{"compound": "As2Te", "space_group": "#164", "method": "r2SCAN+rVV10", "bulk modulus [GPa]": 41}
{"compound": "Ca4Ga2PaTaO12", "space_group": "P-1", "method": "HSE06 hybrid DFT", "calculated energy gap [eV]": 5.26}